In$_3$GaO$_6$ (space group R3, rhombohedral) was studied in DFT (PBE) (remark: doubtful), where its hole mass (harmonic mean over directions) equals 1.688 m_e.

Li$_2$TiSiO$_5$ (space group P4/nmm, tetragonal) (+1.5% biaxial strain in the (001) plane, other dimensions held) was studied in DFT (PBE), where its hole mass (harmonic mean over directions) equals 1.596 m_e, its energy relative to the unstrained cell equals 4.043 meV/atom and its mean in-plane stress, positive in tension equals 4.050 GPa.

wurtzite MgO (space group P6$_3$mc, hexagonal) (on the lattice of ZnO) was studied in PW91, where its hole mass (harmonic mean over directions) equals 1.020 m_e.

Within DFT-LDA, MoSSe (space group P6$_3$mc, hexagonal) (+0.8% uniaxial strain along [1-100]) is found to have a hole mass (harmonic mean over directions) of 0.784 m_e, an energy relative to the unstrained cell of 0.638 meV/atom and a uniaxial stress, positive in tension of 1.611 GPa.

Within DFT (PBE), ZrP$_2$S$_6$ (space group Fdd2, orthorhombic) is found to have a hole mass (harmonic mean over directions) of 1.503 m_e.

Na$_2$AgBi$_3$S$_6$ (space group C2/m, monoclinic) (+0.5% biaxial strain in the (001) plane) was studied in DFT-LDA, where its hole mass (harmonic mean over directions) equals 0.451 m_e.

K$_5$AgTe$_3$ (space group P$\bar{6}$2m, hexagonal) was studied in DFT-LDA (remark: doubtful), where its hole mass (harmonic mean over directions) equals 1.526 m_e.

Within DFT (PBE), Sn$_2$GeSiO$_8$ (space group Pm, monoclinic) (+1% biaxial strain in the (001) plane) is found to have a hole mass (harmonic mean over directions) of 1.582 m_e, an energy relative to the unstrained cell of 1.778 meV/atom and a mean in-plane stress, positive in tension of 2.916 GPa.

Ruddlesden-Popper Sr2ZrO4 (space group I4/mmm) (at 4 GPa) was studied in rVV10, where its hole mass (harmonic mean over directions) equals 1.473 m_e.

Within DFT (PBE), forsterite (Mg$_2$SiO$_4$) (+1.5% uniaxial strain along [100]) is found to have a hole mass (harmonic mean over directions) of 2.278 m_e, an energy relative to the unstrained cell of 1.030 meV/atom and a uniaxial stress, positive in tension of 2.311 GPa.

Within DFT (PBE), PbFCl-type SrFCl (remark: doubtful) is found to have a hole mass (harmonic mean over directions) of 1.647 m_e.

Within r2SCAN meta-GGA, an ultrathin sheet of Ga$_4$SeS$_3$ (+1.6% uniaxial strain in its plane, at right angles to a shortest lattice vector) (remark: doubtful) is found to have a hole mass (harmonic mean over directions) of 2.457 m_e.

Within DFT (PBEsol), InGa$_4$ScN$_6$ (space group P3m1, trigonal) is found to have a hole mass (harmonic mean over directions) of 0.643 m_e.

Within DFT (PBE), LiBiO2 (space group R-3m) is found to have a hole mass (harmonic mean over directions) of 1.204 m_e.

La$_5$YO$_9$ (space group Cm, monoclinic) (-3.6% biaxial strain in the (010) plane) was studied in DFT (PBEsol), where its hole mass (harmonic mean over directions) equals 2.359 m_e, its energy relative to the unstrained cell equals 21.47 meV/atom and its mean in-plane stress, positive in tension equals -6.200 GPa.

BeHg3Zn2Te6 (space group Cm) was studied in DFT (PBEsol) (remark: doubtful: the gap is so narrow that the bands may be inverted), where its hole mass (harmonic mean over directions) equals 0.067 m_e.

WMoS$_2$Te$_2$ (space group Cm, monoclinic) (+1.5% biaxial strain in the (100) plane, other dimensions held) was studied in r2SCAN+D3(BJ), where its hole mass (harmonic mean over directions) equals 1.174 m_e, its energy relative to the unstrained cell equals 5.780 meV/atom and its mean in-plane stress, positive in tension equals 2.835 GPa.

Mg$_2$GeSiO$_6$ (space group Cc, monoclinic) was studied in RPBE, where its hole mass (harmonic mean over directions) equals 3.889 m_e.

GeSi$_3$O$_8$ (space group P2/m, monoclinic) (+1% biaxial strain in the (001) plane) was studied in DFT (PBEsol), where its hole mass (harmonic mean over directions) equals 1.285 m_e.

CsCl-type CsBr (space group Pm$\bar{3}$m, cubic) was studied in r2SCAN meta-GGA (remark: doubtful), where its hole mass (harmonic mean over directions) equals 1.331 m_e.

Within r2SCAN meta-GGA, Li$_2$VNbO$_6$ (space group R$\bar{3}$, rhombohedral) (remark: doubtful) is found to have a hole mass (harmonic mean over directions) of 0.793 m_e.

Cd$_4$ZnHgTe$_6$ (space group Pm, monoclinic) (+0.75% uniaxial strain along [010]) was studied in r2SCAN+D3(BJ), where its hole mass (harmonic mean over directions) equals 0.192 m_e.

CsBiMo$_2$O$_8$ (space group P$\bar{3}$m1, trigonal) (on the lattice of CsInMo2O8) was studied in SCAN (remark: doubtful), where its hole mass (harmonic mean over directions) equals 1.747 m_e.

Within DFT (PBE), NaBiSe$_2$ (space group Fd$\bar{3}$m, cubic) (remark: doubtful) is found to have a hole mass (harmonic mean over directions) of 1.068 m_e.

Within DFT (PBEsol), anti-CdCl2-type Cs$_2$O (-2.4% biaxial strain in the (0001) plane) is found to have a hole mass (harmonic mean over directions) of 2.240 m_e, an energy relative to the unstrained cell of 3.944 meV/atom and a mean in-plane stress, positive in tension of -0.758 GPa.

CdZnSSe (space group P3m1) (+3% biaxial strain in the (11-20) plane, other dimensions held) was studied in DFT-LDA, where its hole mass (harmonic mean over directions) equals 0.234 m_e, its energy relative to the unstrained cell equals 18.09 meV/atom and its mean in-plane stress, positive in tension equals 4.204 GPa.

Ga$_4$Al$_3$N$_7$ (space group R3m, rhombohedral) was studied in DFT (PBEsol), where its hole mass (harmonic mean over directions) equals 0.700 m_e.

Al$_2$B$_3$N$_3$P$_2$ (space group Cm, monoclinic) was studied in r2SCAN meta-GGA, where its hole mass (harmonic mean over directions) equals 0.431 m_e.

Within LDA (VWN), cubic BaTiO$_3$ (remark: doubtful) is found to have a hole mass (harmonic mean over directions) of 1.150 m_e.

La$_2$YLuO$_6$ (space group P3m1, trigonal) (+0.5% uniaxial strain along [11-20]) was studied in DFT (PBE) (remark: doubtful), where its hole mass (harmonic mean over directions) equals 3.711 m_e.

Zr$_3$Si$_3$N$_8$ (space group R3, rhombohedral) (+1% uniaxial strain along [0001], other dimensions held) was studied in DFT (PBE), where its hole mass (harmonic mean over directions) equals 2.103 m_e, its energy relative to the unstrained cell equals 1.286 meV/atom and its uniaxial stress, positive in tension equals 3.530 GPa.

Within r2SCAN+rVV10, cubic HfO$_2$ (space group Fm$\bar{3}$m, cubic) is found to have a hole mass (harmonic mean over directions) of 0.707 m_e.